The (11-20) surface of chromium tantalum niobium carbide Cr2TaNbC4 [R-3m] (6.1 Å film) was studied in r²SCAN+rVV10 (remark: doubtful: it includes the strain energy of another functional's geometry), where its surface energy equals 3.60 J/m2.

The (10-10) surface of niobium gold selenide NbAuSe2 [P63/mmc] (8.9 Å film) was studied in hybrid DFT (HSE06) (remark: doubtful), where its work function equals 4.34 eV.